Simulation summary

Interstitial Ta diffusion in baddeleyite (zirconium(IV) oxide) (path: the lowest for long-range travel along one line, charge +2) was studied in PBEsol (remark: a rival form or path lies close; not checked against measurements), where its migration volume (positive if pressure raises the barrier) equals -0.5 Å^3.